Simulation summary

Calculations on the isolated neutral V–Ba diatomic system (lowest-lying state found, central collision (b = 0), energy in the centre-of-mass frame) with scalar-relativistic LDA (remark: not checked against measurements) yield a distance of closest approach at 1000 eV of 0.613 Å and a distance of closest approach at 3000 eV of 0.4371 Å. With scalar-relativistic r2SCAN, we obtain for the isolated neutral Rb–Y diatomic system (lowest-lying state found, central collision (b = 0), energy in the centre-of-mass frame) (remark: not checked against measurements) a distance of closest approach at 1000 eV of 0.636 Å and a distance of closest approach at 3000 eV of 0.4551 Å. With scalar-relativistic CCSD(T), we obtain for the isolated neutral Be–Sn diatomic system (lowest-lying state found, central collision (b = 0), energy in the centre-of-mass frame) (remark: not checked against measurements) a distance of closest approach at 1000 eV of 0.3686 Å and a distance of closest approach at 3000 eV of 0.230 Å. With scalar-relativistic Hartree-Fock, we obtain for the isolated neutral Li–Mg diatomic system (lowest-lying state found, central collision (b = 0), energy in the centre-of-mass frame) (remark: not checked against measurements) a distance of closest approach at 1000 eV of 0.1891 Å and a distance of closest approach at 3000 eV of 0.0980 Å. With scalar-relativistic LDA, we obtain for the isolated neutral Na–Hg diatomic system (lowest-lying state found, central collision (b = 0), energy in the centre-of-mass frame) (remark: not checked against measurements) a distance of closest approach at 1 eV of 2.173 Å, a distance of closest approach at 3 eV of 1.916 Å, a distance of closest approach at 10 eV of 1.598 Å, a distance of closest approach at 30 eV of 1.316 Å, a distance of closest approach at 100 eV of 1.027 Å and a distance of closest approach at 300 eV of 0.777 Å. With scalar-relativistic ωB97M-V, we obtain for a system of two uncharged Bi atoms in free space (lowest-lying state found, central collision (b = 0), energy in the centre-of-mass frame) (remark: not checked against measurements) a distance of closest approach at 300 eV of 1.100 Å, a distance of closest approach at 1000 eV of 0.835 Å and a distance of closest approach at 3000 eV of 0.620 Å. Calculations on the isolated neutral Se–Pb diatomic system (lowest-lying state found, central collision (b = 0), energy in the centre-of-mass frame) with scalar-relativistic LDA (remark: not checked against measurements; lacks spin-orbit coupling, which matters here) yield a distance of closest approach at 1 eV of 1.824 Å, a distance of closest approach at 3 eV of 1.770 Å, a distance of closest approach at 10 eV of 1.642 Å, a distance of closest approach at 30 eV of 1.449 Å and a distance of closest approach at 100 eV of 1.187 Å. Calculations on the isolated neutral Kr–Cs diatomic system (lowest-lying state found, central collision (b = 0), energy in the centre-of-mass frame) with scalar-relativistic PBE0 (remark: not checked against measurements) yield a distance of closest approach at 1000 eV of 0.697 Å and a distance of closest approach at 3000 eV of 0.4889 Å. With scalar-relativistic Hartree-Fock, we obtain for the isolated neutral O–Ar diatomic system (lowest-lying state found, central collision (b = 0), energy in the centre-of-mass frame) (remark: not checked against measurements) a distance of closest approach at 1000 eV of 0.3443 Å and a distance of closest approach at 3000 eV of 0.210 Å. Calculations on the isolated neutral Ag–Cd diatomic system (lowest-lying state found, central collision (b = 0), energy in the centre-of-mass frame) with scalar-relativistic MP2 (remark: not checked against measurements; less sure, as one determinant describes the pair poorly) yield a distance of closest approach at 100 eV of 1.225 Å. Calculations on the isolated neutral Fe–Zr diatomic system (lowest-lying state found, central collision (b = 0), energy in the centre-of-mass frame) with scalar-relativistic PBE0 (remark: not checked against measurements) yield a distance of closest approach at 1 eV of 1.547 Å, a distance of closest approach at 3 eV of 1.483 Å, a distance of closest approach at 10 eV of 1.358 Å, a distance of closest approach at 30 eV of 1.199 Å, a distance of closest approach at 100 eV of 0.988 Å and a distance of closest approach at 300 eV of 0.793 Å. Calculations on the isolated neutral Ne–Ca diatomic system (lowest-lying state found, central collision (b = 0), energy in the centre-of-mass frame) with scalar-relativistic r2SCAN (remark: not checked against measurements) yield a distance of closest approach at 1 eV of 1.955 Å, a distance of closest approach at 3 eV of 1.685 Å, a distance of closest approach at 10 eV of 1.406 Å, a distance of closest approach at 30 eV of 1.134 Å, a distance of closest approach at 100 eV of 0.815 Å and a distance of closest approach at 300 eV of 0.593 Å.